Compound	Space group	Functional	Remark	Result
Nb5B6	Cmmm, orthorhombic	optB88-vdW//rev-vdW-DF2	not checked against measurements	heat of formation at 298 K from harmonic phonons -0.754 eV per atom
alpha-molybdenum dichloride	-	optB88-vdW//rev-vdW-DF2	not checked against measurements	harmonic formation enthalpy at 298 K relative to solid Mo and gaseous Cl2 at 1 bar -1.126 eV per atom
MoZn6	Fm-3m, cubic	r2SCAN+rVV10//rev-vdW-DF2	not checked against measurements	heat of formation at 298 K from harmonic phonons -0.028 eV per atom
Rh3Si4	Pnma, orthorhombic	r2SCAN+rVV10//rev-vdW-DF2	-	heat of formation at 298 K from harmonic phonons -0.740 eV per atom
ZrCl3	P63/mcm	rev-vdW-DF2	not checked against measurements; has imaginary modes; open d shells are described poorly without a U	harmonic formation enthalpy at 298 K relative to solid Zr and gaseous Cl2 at 1 bar -1.913 eV per atom
molybdenum(II) iodide	Cmce, orthorhombic	rev-vdW-DF2	not checked against measurements	harmonic formation enthalpy at 298 K relative to solid Mo and gaseous I2 at 1 bar -0.606 eV per atom
CaCl2-type platinic oxide	-	RPBE//rev-vdW-DF2	not checked against measurements	harmonic formation enthalpy at 298 K relative to solid Pt and gaseous O2 at 1 bar -0.277 eV per atom
Rh2Si	Pnma	optB88-vdW//rev-vdW-DF2	-	heat of formation at 298 K from harmonic phonons -0.636 eV per atom
alpha-dicobalt silicide	-	r2SCAN+rVV10//rev-vdW-DF2	-	heat of formation at 298 K from harmonic phonons -0.352 eV per atom
cubic cobaltosic oxide	-	r2SCAN+rVV10//rev-vdW-DF2	not checked against measurements; open d shells are described poorly without a U	harmonic formation enthalpy at 298 K relative to solid Co and gaseous O2 at 1 bar -1.420 eV per atom
Nb5N6	P63/mcm, hexagonal	optB88-vdW//rev-vdW-DF2	not checked against measurements	harmonic formation enthalpy at 298 K relative to solid Nb and gaseous N2 at 1 bar -1.279 eV per atom
iridium(IV) fluoride	Fdd2, orthorhombic	rev-vdW-DF2	not checked against measurements; open d shells are described poorly without a U	harmonic formation enthalpy at 298 K relative to solid Ir and gaseous F2 at 1 bar -1.414 eV per atom
AlB2-type zirconium boride	-	optB88-vdW//rev-vdW-DF2	not checked against measurements	heat of formation at 298 K from harmonic phonons -1.015 eV per atom
Ru5Si3	Pbam	r2SCAN+rVV10//rev-vdW-DF2	-	heat of formation at 298 K from harmonic phonons -0.464 eV per atom
rhombohedral VI3	R-3	r2SCAN+rVV10//rev-vdW-DF2	not checked against measurements; open d shells are described poorly without a U	harmonic formation enthalpy at 298 K relative to solid V and gaseous I2 at 1 bar -0.995 eV per atom
Pt5Al3	Pbam, orthorhombic	RPBE//rev-vdW-DF2	-	heat of formation at 298 K from harmonic phonons -0.894 eV per atom